Simulation summary

Calculations on CaZrSi2O7 in C2 with DFT (r2SCAN) yield a 1D u_rms(Ca) at 298 K of 0.099 Å, a 1D u_rms(Zr) at 298 K of 0.060 Å, a 1D u_rms(Si) at 298 K of 0.063 Å and a 1D u_rms(O) at 298 K of 0.087 Å.
Calculations on kieserite-type CoSeO4·H2O (calculated at 300 K) with r²SCAN+U yield a 90% thermal conductivity accumulation frequency at 100 nm grain size of 176 1/cm.
Calculations on the Mössbauer hyperfine parameters of 193Ir in MgIrF6 in P312 with DFT (r2SCAN) yield an electric quadrupole splitting at the iridium nucleus of 7.11 mm/s, a V_zz(Ir) of 46.1 ×10²¹ V/m² and an EFG asymmetry parameter η at the Ir site of 0.00.
Calculations on holes in ScAlN2 in Pmc21 with PBEsol on HSE06 bands yield a carrier drift mobility in the a direction at room temperature of 21 cm2/V·s, a drift mobility along the b axis at room temperature of 34 cm2/V·s and a 300 K charge-carrier drift mobility parallel to the c-axis of 25 cm2/V·s.
With r²SCAN+rVV10 shifted to the HSE06 gap, we obtain for LiNpSnCl6 in P-31c an index of refraction at 589 nm for light polarized perpendicular to the c-axis of 1.94 and a n_c(589 nm) of 1.92.
With DFT (r2SCAN), we obtain for strontianite (SrCO3) in Pnma (at 600 K) a 50% thermal conductivity accumulation frequency at 100 nm grain size of 85 1/cm and a 90% thermal conductivity accumulation frequency at 100 nm grain size of 852 1/cm.
Calculations on the Mössbauer hyperfine parameters of 197Au in BaAuSn2 in Cmcm with DFT (r2SCAN) yield an electric quadrupole splitting at the gold nucleus of 0.44 mm/s, a V_zz(Au) of 3.67 ×10²¹ V/m² and an EFG asymmetry parameter η at the Au site of 0.96.
Calculations on EuMgGe in Pnma with r²SCAN+U yield a Weiss constant θ of -9.3 K.
Calculations on Pt2CuZn8 in Immm with DFT (r2SCAN) yield a V_zz(Pt) of -4.28 ×10²¹ V/m² and an EFG asymmetry parameter η at the Pt site of 0.56.
With r²SCAN+SOC, we obtain for Ba3Cd2Sb4 in C2/m (remark: The undoped crystal's own electrons and holes change the coefficient by 10 μV/K or more up to 10²⁰ per cm³ at 300 K, up to 10²⁰ at 600 K and up to 10²¹ at 900 K, and the second set's often at heavier doping and lower temperature too. Those values, of which some even have their sign reversed, hang on the overlap, and on giving electrons and holes the same relaxation time. r2SCAN can close a real gap. HSE06 gives these bands no gap) a Seebeck coefficient at zero doping and T = 300 K of -7 uV/K and a Seebeck coefficient at zero doping and T = 600 K of -8 uV/K.
With r²SCAN+rVV10, we obtain for Y6Ir2AuTe3 in C2/m an Au quadrupolar coupling constant C_Q (absolute value) of 295 MHz and a position of the highest-frequency peak in the gold NQR spectrum of 147 MHz.
Calculations on Sc2CoAuGa4 in Amm2 with DFT (r2SCAN) yield a V_zz(Au) of 15.8 ×10²¹ V/m² and an EFG asymmetry parameter η at the Au site of 0.45.
With r²SCAN+SOC, we obtain for SrVRuAs2 in I-4m2 an orbital magnetic moment of vanadium with spins along [0.38 0 1] of 0.019 Bohr magnetons, an orbital magnetic moment of arsenic with spins along [0.38 0 1] of 0.002 Bohr magnetons, an orbital magnetic moment of vanadium with spins along [1 0 −0.04] of -0.012 Bohr magnetons and an orbital magnetic moment of arsenic with spins along [1 0 −0.04] of 0.002 Bohr magnetons.
Calculations on FeCoPt in Imm2 with r²SCAN+SOC yield a MAE per unit volume of 1.83 MJ/m³, a MCA energy of 0.22 meV per magnetic atom, a magnetocrystalline anisotropy field μ₀H_A of 2.9 T, a hardness parameter κ of 0.94 and a theoretical (BH)_max of 515 kJ/m³.
Calculations on TbVO3 in P21/c with r²SCAN+U yield a mean atomic volume of 11.3 A^3/atom.
Calculations on the point defect Ni_V in Ba2VN3 in Cmce with r²SCAN with HSE06 band edges yield an E_c − ε(2−/0) of 0.63 eV.